Simulation summary

MgNbPt2 (space group P4/mmm) by HSE06 (remark: without LO-TO splitting) => highest Γ-point phonon frequency 300 1/cm
AuBiSr (space group I4<sub>1</sub>md) by r2SCAN (remark: without LO-TO splitting) => highest Γ-point phonon frequency 133 1/cm
La<sub>3</sub>STe<sub>2</sub> (space group P-3m1), at 2 GPa by PBEsol => phonon-limited basal-plane resistivity at 300 K 33.43 μΩ·cm, c-axis electron-phonon resistivity at 300 K 28.40 μΩ·cm, dimensionless electron–phonon coupling λ<sub>el</sub>-ph 0.361, electron mean free path λ (300 K) 5.763 nm
Co<sub>6</sub>NbSn<sub>3</sub>Zr<sub>2</sub> (space group Immm) by PET-OMat-S (machine-learned potential) => lowest optical phonon frequency at Γ (imaginary shown as negative) 87.74 1/cm